Task: estimate the optB88-vdW result for an ultrathin sheet of SnSSe (uniaxial ε = -1.2% along the shortest lattice translation) (remark: doubtful).
Answer: electron affinity 5.99 eV